Simulation summary

According to DFT (r2SCAN), Sc5O2(510) surface (C2/c, No. 15) has an E_surf of 1.16 J/m².
At the DFT (r2SCAN) level, CaCu2Sn2(101) surface (P4/nmm, No. 129) shows an E_surf of 0.87 J/m².
At the DFT (r2SCAN) level, LaPt2Al2(001) surface (P4/nmm, No. 129) shows an E_surf of 1.37 J/m².
According to r2SCAN+rVV10, NaSn2Se3(105) surface (Immm, No. 71) has an E_surf of 0.38 J/m².
At the DFT (r2SCAN) level, ScCoGa5(001) surface (P4/mmm, No. 123) (spin polarization neglected) shows an E_surf of 1.25 J/m².
According to DFT (r2SCAN), Zr4Re3(0001) surface (P6/mmm, No. 191) has an E_surf of 2.00 J/m².
According to RPBE, the (01-11) surface of PdAuSn2 (P-3m1) has an E_surf of 0.61 J/m².
At the DFT (r2SCAN) level, Rb2LiYI6(111) surface (Fm-3m, No. 225) shows an E_surf of 0.10 J/m².
According to r2SCAN+rVV10, CuScS2(10-13) surface (P3m1, No. 156) has an E_surf of 0.78 J/m².
According to r2SCAN+rVV10, the (010) surface of YPdGa2 (Cmcm) has an E_surf of 1.43 J/m².
At the DFT (r2SCAN) level, Ba3Nb2O8(01-12) surface (R-3, No. 148) shows an E_surf of 0.64 J/m².
At the DFT (r2SCAN) level, Tb2MgNi2Cd2(061) surface (Cmmm, No. 65) (spin polarization neglected) shows an E_surf of 1.05 J/m².
According to DFT (r2SCAN), MgNb2O6(211) surface (P4_2/mnm, No. 136) has an E_surf of 1.18 J/m².
At the DFT (r2SCAN) level, LuAgGe(30-31) surface (P-62m, No. 189) shows an E_surf of 1.40 J/m².
According to r2SCAN+rVV10, BaTaO3(211) surface (Pm-3m, No. 221) has an E_surf of 1.57 J/m².
According to r2SCAN+rVV10, GaSnS3(11-22) surface (P-31m, No. 162) (remark: perhaps lowered by a distortion) has an E_surf of 0.27 J/m².
At the DFT (r2SCAN) level, the (010) surface of Bi7Ta3O18 (P1) shows an E_surf of 0.76 J/m².
According to DFT (r2SCAN), La5GaSn2(112) surface (I4/mcm, No. 140) (remark: perhaps lowered by a distortion) has an E_surf of 0.82 J/m².
According to r2SCAN+rVV10, MgAuIn(111) surface (F-43m, No. 216) has an E_surf of 0.93 J/m².
At the DFT (r2SCAN) level, the (11-20) surface of Zr2IrAl3 (P63/mmc) shows an E_surf of 1.93 J/m².
At the DFT (r2SCAN) level, the (010) surface of Hf2Zr3N4 (C2/m) shows an E_surf of 1.61 J/m².
According to r2SCAN+D4, ScTa2S6(20-1) surface (C2/m, No. 12) has an E_surf of 0.14 J/m².
According to DFT (r2SCAN), Sc3Zn3O(110) surface (Fd-3m, No. 227) has an E_surf of 1.56 J/m².
At the r2SCAN+rVV10 level, the (001) surface of AlTaO4 (C2/m) shows an E_surf of 1.11 J/m².
At the DFT (r2SCAN) level, Hf3TiO8(105) surface (I-42m, No. 121) shows an E_surf of 1.50 J/m².
At the r2SCAN+rVV10 level, Nd3NS3(101) surface (Pnma, No. 62) shows an E_surf of 0.80 J/m².
At the DFT (r2SCAN) level, the (131) surface of TaMnB3 (Cmcm) (no spin) shows an E_surf of 2.48 J/m².
According to r2SCAN+rVV10, the (20-1) surface of Gd3BiO3 (C2/m) has an E_surf of 1.11 J/m².
According to DFT (r2SCAN), Y3Se2(01-18) surface (R-3m, No. 166) has an E_surf of 0.83 J/m².
At the r2SCAN+rVV10 level, luzonite-type InGa3P4(310) surface (P-43m, No. 215) shows an E_surf of 1.14 J/m².
At the r2SCAN+rVV10 level, the (10-12) surface of LiScTeSe (P3m1) shows an E_surf of 0.47 J/m².
At the r2SCAN+rVV10 level, AgCu2AsTe4(001) surface (I-42m, No. 121) shows an E_surf of 0.49 J/m².